Y2SiMoO8 in I-4 by r2SCAN meta-GGA => lowest optical phonon frequency at Γ (imaginary shown as negative) 91.43 cm⁻¹
monoclinic Pb$_2$Sn$_3$HgTe$_6$ in Cm by SevenNet-l3i5 (machine-learned potential) => bulk elastic modulus 35 GPa
orthorhombic Si$_4$CGe$_3$ in Amm2 by r2SCAN meta-GGA => cell length a 3.745 Å, lattice parameter b 7.440 Å, unit-cell edge length c 10.59 Å, crystallographic density D$_x$ 3.851 g/cm^3, mean nearest-neighbor separation 2.164 Å, nearest-neighbor distance averaged over Si atoms 2.130 Å
tetragonal Au$_4$O$_3$ in I4$_1$/amd by r2SCAN meta-GGA (remark: without LO-TO splitting) => top zone-centre optical mode 560 cm⁻¹
tetragonal LaAg$_4$ in I4/mmm by HSE06 hybrid DFT => electronic density of states near the Fermi level (within about 0.2 eV) 0.394 states/eV per atom
Zn4SSe3 in P3m1, at 1.5 GPa by HSE06 hybrid DFT => cell length a 3.948 Å, unit-cell edge length c 12.96 Å, crystallographic density D$_x$ 5.035 g/cm^3, mean nearest-neighbor separation 2.404 Å, shortest Se nearest-neighbour distance 2.434 Å, maximum distance from Se to its first-shell neighbors 2.459 Å
Ag2ScBO4 in I-4 by r2SCAN meta-GGA => volume 12.1 Å^3/atom
orthorhombic FeI$_4$ in Cmmm by r2SCAN+rVV10 (remark: doubtful: it relaxed to a cell whose proportions differ from the given one's by over 8%) => magnetization M 0.00 μB/atom